Q: What does HSE06@PBE give for ordered Cs0.5Li0.5TaO3 (space group Amm2, No. 38)?
A: The computed lowest direct bandgap is 4.973 eV.